crystal & space group & theory & result & measured \\
\hline
CrRbSe$_2$ & R$\bar{3}$m & r2SCAN+rVV10 shifted to the HSE06 gap & ordinary refractive index at 589 nm 3.51; refractive index n in the crystallographic c direction at λ = 589 nm 2.91 & - \\
ilmenite-type MgO$_3$Sn & R$\bar{3}$ & r2SCAN shifted to the HSE06 gap & ordinary refractive index at 589 nm 1.89; refractive index n in the crystallographic c direction at λ = 589 nm 1.85 & - \\
YAlO3 & Imma & r2SCAN shifted to the HSE06 gap & refractive index n$_a$ at 589 nm 1.94; refractive index for 589 nm light polarised parallel to the b-axis 1.91; refractive index n in the crystallographic c direction at λ = 589 nm 1.97 & YAlO3 (perovskite): refractive index = 1.94 (emission peak 347 nm) \\
AcFeLaN$_3$ & P2$_1$/m & r2SCAN shifted to the HSE06 gap & refractive index at 589 nm at 23° to the c axis 2.98; refractive index for 589 nm light polarised parallel to the b-axis 3.39; n (λ = 589 nm, E at 32° to a) 3.56 & - \\
Br$_4$Cs$_2$NpO$_2$ & C2/m & r2SCAN+rVV10 shifted to the HSE06 gap & refractive index at 589 nm at 51° to the c axis 1.79; n (λ = 589 nm, E at 38° to a) 1.93; refractive index for 589 nm light polarised parallel to the b-axis 1.96 & - \\
Ce$_2$Rb$_3$Te$_6$Y & C2/m & r2SCAN+rVV10 shifted to the HSE06 gap & index of refraction at 589 nm for light polarized perpendicular to the ab-plane 2.25; refractive index for 589 nm light polarised parallel to the b-axis 2.41; refractive index n$_a$ at 589 nm 2.41 & - \\
AcO$_6$RuSn & P$\bar{3}$1c & r2SCAN shifted to the HSE06 gap & ordinary refractive index at 589 nm 2.32; refractive index n in the crystallographic c direction at λ = 589 nm 2.21 & - \\
CaErAgTe3 & P21/m & r2SCAN+rVV10 shifted to the HSE06 gap & refractive index at 589 nm at 7° to the c axis 3.24; refractive index for 589 nm light polarised parallel to the b-axis 3.37; refractive index at 589 nm nearly normal to the bc plane 3.44 & - \\
Au$_6$Rb$_4$S$_5$ & P$\bar{6}$2c & r2SCAN+rVV10 shifted to the HSE06 gap & ordinary refractive index at 589 nm 2.37; refractive index n in the crystallographic c direction at λ = 589 nm 2.52 & - \\
CsLiS$_4$Y$_2$ & Cmcm & r2SCAN+rVV10 shifted to the HSE06 gap & refractive index n$_a$ at 589 nm 2.37; refractive index for 589 nm light polarised parallel to the b-axis 2.31; refractive index n in the crystallographic c direction at λ = 589 nm 2.35 & - \\
H$_6$LiMg$_2$Re & R$\bar{3}$m & r2SCAN shifted to the HSE06 gap & ordinary refractive index at 589 nm 2.46; refractive index n in the crystallographic c direction at λ = 589 nm 2.23 & - \\
Ni$_7$O$_{21}$Sr$_9$ & P1 & r2SCAN+U shifted to the HSE06 gap & n (λ = 589 nm, E at 11° to a) 2.34; n (λ = 589 nm, E at 19° to b) 2.36; index of refraction at 589 nm for light polarized perpendicular to the ab-plane 2.59 & - \\